{"formula": "Sc2ZnGa", "sg": "Fm-3m", "xc": "DFT-r2SCAN", "minimum scandium–gallium bond distance d_min [angstrom]": 2.88, "minimum scandium–zinc bond distance d_min [angstrom]": 2.88}
{"formula": "C6H6N2O4S", "sg": "P21", "xc": "r2SCAN+rVV10", "minimum hydrogen–nitrogen bond distance d_min [angstrom]": 1.02, "minimum carbon–hydrogen bond distance d_min [angstrom]": 1.08, "minimum oxygen–nitrogen bond distance d_min [angstrom]": 1.22, "nearest-neighbour C–C distance [angstrom]": 1.39, "minimum oxygen–sulfur bond distance d_min [angstrom]": 1.44}
{"formula": "C6H18O6OsP3S6", "sg": "C2/c, No. 15", "xc": "r2SCAN+rVV10", "minimum hydrogen–carbon bond distance d_min [angstrom]": 1.09, "minimum carbon–oxygen bond distance d_min [angstrom]": 1.44, "minimum phosphorus–oxygen bond distance d_min [angstrom]": 1.58, "minimum phosphorus–sulfur bond distance d_min [angstrom]": 2.00, "minimum osmium–sulfur bond distance d_min [angstrom]": 2.36}
{"formula": "KNa2CuF6", "sg": "P21/c", "xc": "DFT-r2SCAN", "minimum copper–fluorine bond distance d_min [angstrom]": 1.87, "minimum sodium–fluorine bond distance d_min [angstrom]": 2.25, "minimum potassium–fluorine bond distance d_min [angstrom]": 2.43}
{"formula": "Co3La4O10", "sg": "P21/c, No. 14", "xc": "r2SCAN+U", "minimum cobalt–oxygen bond distance d_min [angstrom]": 1.91, "minimum lanthanum–oxygen bond distance d_min [angstrom]": 2.37}
{"formula": "Ti2NbP2", "sg": "P4/mbm", "xc": "DFT-r2SCAN", "minimum niobium–phosphorus bond distance d_min [angstrom]": 2.54, "minimum titanium–phosphorus bond distance d_min [angstrom]": 2.54}
{"formula": "MnPaS2Te", "sg": "P21/m, No. 11", "xc": "DFT-r2SCAN", "minimum manganese–sulfur bond distance d_min [angstrom]": 2.49, "minimum protactinium–sulfur bond distance d_min [angstrom]": 2.78, "minimum manganese–tellurium bond distance d_min [angstrom]": 2.85}
{"formula": "H4MgNdNi4", "sg": "Pmn21, No. 31", "xc": "DFT-r2SCAN", "minimum nickel–hydrogen bond distance d_min [angstrom]": 1.62, "minimum magnesium–hydrogen bond distance d_min [angstrom]": 2.16, "minimum neodymium–hydrogen bond distance d_min [angstrom]": 2.37}
{"formula": "Cu2La4MoO12Zn", "sg": "C2/m, No. 12", "xc": "DFT-r2SCAN", "minimum molybdenum–oxygen bond distance d_min [angstrom]": 1.80, "minimum zinc–oxygen bond distance d_min [angstrom]": 1.83, "minimum copper–oxygen bond distance d_min [angstrom]": 1.84, "minimum lanthanum–oxygen bond distance d_min [angstrom]": 2.41}
{"formula": "Sr2CaAg3", "sg": "P-3m1", "xc": "DFT-r2SCAN", "minimum strontium–silver bond distance d_min [angstrom]": 3.25, "minimum calcium–silver bond distance d_min [angstrom]": 3.26}
{"formula": "Ce2Rb3S6Sc", "sg": "C2/m, No. 12", "xc": "r2SCAN+rVV10", "minimum scandium–sulfur bond distance d_min [angstrom]": 2.66, "minimum cerium–sulfur bond distance d_min [angstrom]": 2.86, "minimum rubidium–sulfur bond distance d_min [angstrom]": 3.27}
{"formula": "ordered Ba0.8125Sr0.1875", "sg": "Amm2, No. 38", "xc": "DFT-r2SCAN", "nearest-neighbour Ba–Ba distance [angstrom]": 4.42, "nearest-neighbour Sr–Sr distance [angstrom]": 4.44, "minimum barium–strontium bond distance d_min [angstrom]": 4.45}
{"formula": "AgNaSe3Te", "sg": "P21/m, No. 11", "xc": "r2SCAN+rVV10", "minimum silver–selenium bond distance d_min [angstrom]": 2.65, "minimum tellurium–selenium bond distance d_min [angstrom]": 2.69, "minimum sodium–selenium bond distance d_min [angstrom]": 2.87}
{"formula": "Al4Au4Ba3", "sg": "I-43m, No. 217", "xc": "DFT-r2SCAN", "minimum gold–aluminum bond distance d_min [angstrom]": 2.59, "minimum barium–gold bond distance d_min [angstrom]": 3.36}
{"formula": "KP", "sg": "P212121", "xc": "r2SCAN+rVV10", "nearest-neighbour P–P distance [angstrom]": 2.24, "minimum potassium–phosphorus bond distance d_min [angstrom]": 3.17}
{"formula": "NiSbZr2", "sg": "P21/m, No. 11", "xc": "DFT-r2SCAN", "minimum nickel–antimony bond distance d_min [angstrom]": 2.58, "minimum zirconium–nickel bond distance d_min [angstrom]": 2.71}